B on Si's site next to O on N's site in Si2N2O [Cmc21] (charge +1, spin 1/2, about C1 symmetry, nucleus: N with 3 Si at 1.70 to 1.75 Å, 2.72 Å from the atom with the most spin) was studied in DD-PBE0 on HSE06 geometries, where its isotropic hyperfine parameter A_iso of ¹⁴N equals 5.21 MHz, its axial part b of the ¹⁴N hyperfine interaction (A∥ = a_iso + 2b) equals 2.57 MHz, its ¹⁴N NQCC equals -2.05 MHz and its net spin within the atom's Voronoi cell equals 0.044 electrons.